Simulation summary

CH₃CCHC(CH₃)O* → CH₃CCHCCH₃* + O* on Co/Si-terminated CoSi(100) by harmonic transition-state theory on optB88-vdW//rev-vdW-DF2 (remark: the same calculation in rev-vdW-DF2 missed its lab check on barriers) -> log10 of the rate constant of the forward reaction in s⁻¹ at 200 °C 7.8, log10 of the rate constant of the forward reaction in s⁻¹ at 300 °C 8.8, log10 of the rate constant of the forward reaction in s⁻¹ at 400 °C 9.4, log10 kb (s⁻¹ per site, unit coverages) at 300 °C 7.2
reaction chd* → cyclo[CH2CHCHCHCHCH]* + H* on Mo/N-terminated β-Mo2N(001), chd: 1,3-cyclohexadiene by harmonic transition-state theory on RPBE//rev-vdW-DF2 -> log10 of the rate constant of the forward reaction in s⁻¹ at 200 °C 6.3, log10 of the rate constant of the forward reaction in s⁻¹ at 300 °C 7.5, log10 of the rate constant of the forward reaction in s⁻¹ at 400 °C 8.4, log10 kb (s⁻¹ per site, unit coverages) at 300 °C 5.1, log₁₀ of the surface reaction probability per collision from the gas phase at 300 °C -1.7
dissociation of adsorbed C₂H₄ into adsorbed CH₂CH and adsorbed H on the Si-terminated (021) surface of C49-TiSi₂ (indexed with a < c < b) by harmonic transition-state theory on r2SCAN+rVV10//rev-vdW-DF2 (remark: the same calculation in rev-vdW-DF2 missed its lab check on barriers) -> log10 of the rate constant of the forward reaction in s⁻¹ at 200 °C 4.8, log10 of the rate constant of the forward reaction in s⁻¹ at 300 °C 6.2, log10 of the rate constant of the forward reaction in s⁻¹ at 400 °C 7.2, log10 kb (s⁻¹ per site, unit coverages) at 300 °C 5.1, log₁₀ of the surface reaction probability per collision from the gas phase at 300 °C 0.0
decomposition of surface-bound C₂H₅ to surface-bound CH₃ and CH₂ on silicon-terminated tetragonal MoSi₂(112) by harmonic transition-state theory on r2SCAN+rVV10//rev-vdW-DF2 (remark: the same calculation in rev-vdW-DF2 missed its lab check on barriers) -> log10 of the rate constant of the forward reaction in s⁻¹ at 200 °C -14.2, log10 of the rate constant of the forward reaction in s⁻¹ at 300 °C -9.5, log10 of the rate constant of the forward reaction in s⁻¹ at 400 °C -6.2, log10 kb (s⁻¹ per site, unit coverages) at 300 °C -10.9
reaction Me-amd* → CH3NC(CH3)NCH2* + H* on Al/Sc-terminated Al3Sc(111), Me-amd: N,N'-dimethylacetamidinate by harmonic transition-state theory on r2SCAN+rVV10//rev-vdW-DF2 (remark: the same calculation in rev-vdW-DF2 missed its lab check on barriers) -> log10 of the rate constant of the forward reaction in s⁻¹ at 200 °C 2.8, log10 of the rate constant of the forward reaction in s⁻¹ at 300 °C 4.6, log10 of the rate constant of the forward reaction in s⁻¹ at 400 °C 5.8, log10 kb (s⁻¹ per site, unit coverages) at 300 °C 1.7
NH* → H* + N* on NH-precovered Rh(111) (6.0 NH/nm²), lateral cell area: 1.01 nm² by harmonic transition-state theory on rev-vdW-DF2 (remark: this method missed its lab check on clean surfaces' barriers; the layer rearranges into a higher form than its reference, and a lower one may exist) -> log10 of the rate constant of the forward reaction in s⁻¹ at 200 °C 2.5, log10 of the rate constant of the forward reaction in s⁻¹ at 300 °C 4.5, log10 of the rate constant of the forward reaction in s⁻¹ at 400 °C 5.8, log10 kb (s⁻¹ per site, unit coverages) at 300 °C 4.1
surface reaction Mo(PF₂)(PF₃)₂_ads → Mo(PF₂)(PF₃)_ads + PF₃_ads over Mo(110) by harmonic transition-state theory on rev-vdW-DF2 (remark: this method missed its lab check on barriers; further bonds break past the saddle) -> log10 of the rate constant of the forward reaction in s⁻¹ at 200 °C 8.5, log10 of the rate constant of the forward reaction in s⁻¹ at 300 °C 9.2, log10 of the rate constant of the forward reaction in s⁻¹ at 400 °C 9.7, log10 kb (s⁻¹ per site, unit coverages) at 300 °C 2.6
surface reaction CH₃CH_ads → CH₃_ads + CH_ads over Ni(111) by harmonic transition-state theory on r2SCAN+rVV10//rev-vdW-DF2 (remark: the same calculation in rev-vdW-DF2 missed its lab check on barriers) -> log10 of the rate constant of the forward reaction in s⁻¹ at 200 °C 2.0, log10 of the rate constant of the forward reaction in s⁻¹ at 300 °C 3.9, log10 of the rate constant of the forward reaction in s⁻¹ at 400 °C 5.2, log10 kb (s⁻¹ per site, unit coverages) at 300 °C 2.7
SiH₂I₂* → SiH₂I* + I* on Si-precovered Ni/Si-terminated NiSi(111) (2.6 Si/nm²), lateral cell area: 1.16 nm² by harmonic transition-state theory on rev-vdW-DF2 (remark: this method missed its lab check on clean surfaces' barriers) -> log10 of the rate constant of the forward reaction in s⁻¹ at 200 °C 7.9, log10 of the rate constant of the forward reaction in s⁻¹ at 300 °C 8.7, log10 of the rate constant of the forward reaction in s⁻¹ at 400 °C 9.2, log10 kb (s⁻¹ per site, unit coverages) at 300 °C 0.8, log₁₀ of the surface reaction probability per collision from the gas phase at 300 °C -3.1
loss of one H atom from adsorbed BHCl to the Ir(111) surface, leaving BCl* and H* by harmonic transition-state theory on r2SCAN+rVV10//rev-vdW-DF2 (remark: the same calculation in rev-vdW-DF2 missed its lab check on barriers; the saddle is mainly another motion than the bond's breaking) -> log10 of the rate constant of the forward reaction in s⁻¹ at 200 °C 12.0, log10 of the rate constant of the forward reaction in s⁻¹ at 300 °C 12.2, log10 of the rate constant of the forward reaction in s⁻¹ at 400 °C 12.3, log10 kb (s⁻¹ per site, unit coverages) at 300 °C 1.9
the reaction Ru(dmpd)2* + O* → Ru(dmpd)* + CH3C(CH2)CHC(CH2)(CH3)O* on Ru(10-15), dmpd: 2,4-dimethylpentadienyl by harmonic transition-state theory on r2SCAN+rVV10//rev-vdW-DF2 (remark: the same calculation in rev-vdW-DF2 missed its lab check on barriers; a much lower path may exist; only an estimate, as no saddle converged) -> log10 of the forward rate coefficient in s⁻¹ per surface site at 200 °C, for unit coverages of the reactants -16.8, log10 of the forward rate coefficient in s⁻¹ per surface site at 300 °C, for unit coverages of the reactants -11.2, log10 of the forward rate coefficient in s⁻¹ per surface site at 400 °C, for unit coverages of the reactants -7.4, log10 kb (s⁻¹ per site, unit coverages) at 300 °C -14.9
reaction (Cp)* → cyclo[CCHCHCHCH]* + H* on Si-terminated MnP-type RhSi(011) (axes b < a < c) by harmonic transition-state theory on RPBE//rev-vdW-DF2 (remark: the barrier may be too low, as DFT didn't follow the whole path) -> log10 of the rate constant of the forward reaction in s⁻¹ at 200 °C -0.6, log10 of the rate constant of the forward reaction in s⁻¹ at 300 °C 1.7, log10 of the rate constant of the forward reaction in s⁻¹ at 400 °C 3.4, log10 kb (s⁻¹ per site, unit coverages) at 300 °C 4.7